Within DFT (LDA), orthorhombic Ag$_{5}$Cu$_{4}$ (Fmm2) is found to have a D(E) averaged from about 0.2 eV below to about 0.2 eV above E$_{F}$ of 0.260 states/eV per atom.
The (100) surface of TaNb2CrN2 (P4/nmm) (4.6 Å film) was studied in DFT-HSE06, where its D(E) averaged from about 0.2 eV below to about 0.2 eV above E$_{F}$ equals 0.490 states/eV per atom.
Within v2-sregTM, the (010) surface of orthorhombic ZrPtGe (Pnma) (7.9 Å thick) is found to have a D(E) averaged from about 0.2 eV below to about 0.2 eV above E$_{F}$ of 0.670 states/eV per atom.
Within HSEsol, the (110) surface of tetragonal HfTa$_{4}$Ir$_{5}$ (P4/mmm) (6.1 Å thick) is found to have a D(E) averaged from about 0.2 eV below to about 0.2 eV above E$_{F}$ of 0.628 states/eV per atom.
Within EV93, AuNi3Sn3 (Cm) is found to have a D(E) averaged from about 0.2 eV below to about 0.2 eV above E$_{F}$ of 0.464 states/eV per atom.
Within DFT-PBEsol, the (010) surface of Mg2Pt3Pd8 (P-1) (17.7 Å film) is found to have a D(E) averaged from about 0.2 eV below to about 0.2 eV above E$_{F}$ of 1.268 states/eV per atom.
The (110) surface of tetragonal CaMgAu$_{2}$ (P4/mmm) (4.8 Å thick) was studied in HISS+SOC (remark: doubtful), where its D(E) averaged from about 0.2 eV below to about 0.2 eV above E$_{F}$ equals 0.533 states/eV per atom.
The (110) surface of orthorhombic MoPt$_{2}$SiGe$_{2}$ (Pmc2$_{1}$) (9.9 Å thick) was studied in DFT-HSE06, where its D(E) averaged from about 0.2 eV below to about 0.2 eV above E$_{F}$ equals 0.292 states/eV per atom.
The (010) surface of Hf5Zr2N2 (C2/m) (4.4 Å film) was studied in DFT-HSE06, where its D(E) averaged from about 0.2 eV below to about 0.2 eV above E$_{F}$ equals 0.392 states/eV per atom.
The (10$\bar{1}$0) surface of hexagonal Sc$_{2}$RuAl$_{3}$ (P6$_{3}$/mmc) (9.1 Å thick) was studied in DFT-r2SCAN, where its D(E) averaged from about 0.2 eV below to about 0.2 eV above E$_{F}$ equals 0.727 states/eV per atom.
The (110) surface of MgTiAu4 (P4/mmm) (7.2 Å film) was studied in DFT-PBEsol, where its D(E) averaged from about 0.2 eV below to about 0.2 eV above E$_{F}$ equals 0.810 states/eV per atom.
Within DFT-r2SCAN, a (100) film of TiAu (about 14 Å thick, with Pt for the outermost Au) is found to have a D(E) averaged from about 0.2 eV below to about 0.2 eV above E$_{F}$ of 0.905 states/eV per atom, a spin polarisation near the Fermi level of 39.32 % and a largest atomic spin magnetic moment of 0.924 μ_B.
The (110) surface of tetragonal PtGaAl$_{4}$ (I4$_{1}$/amd) (8.4 Å thick) was studied in DFT (LDA) (remark: doubtful), where its D(E) averaged from about 0.2 eV below to about 0.2 eV above E$_{F}$ equals 0.387 states/eV per atom.
tetragonal ScTiNi$_{2}$ (P4/mmm) was studied in DFT-HSE06, where its D(E) averaged from about 0.2 eV below to about 0.2 eV above E$_{F}$ equals 0.607 states/eV per atom and its mean Fermi velocity ⟨v$_{F}$⟩ equals 4.707 10⁵ m/s.
Within DFT-PBEsol, tetragonal Ti$_{4}$TaAl$_{5}$ (P4/mmm) is found to have a D(E) averaged from about 0.2 eV below to about 0.2 eV above E$_{F}$ of 0.812 states/eV per atom.
Within HSEsol, the (010) surface of TiNiSi-type MnCoGe (3.7 Å thick) is found to have a D(E) averaged from about 0.2 eV below to about 0.2 eV above E$_{F}$ of 0.245 states/eV per atom, a spin polarisation near the Fermi level of 39.51 % and a largest atomic spin magnetic moment of 4.103 μ_B.